DFT results

1. monoclinic As2Se3, uniaxial [001] strain of -3%, laterally clamped: rVV10 strain energy 6.185 meV atom⁻¹, uniaxial stress σ (positive in tension) -2.558 GPa
2. ordered PbS0.6Se0.4 (#166), uniaxial [0001] strain of -4.5%, laterally clamped: r²SCAN+rVV10 strain energy 14.73 meV atom⁻¹, uniaxial stress σ (positive in tension) -3.897 GPa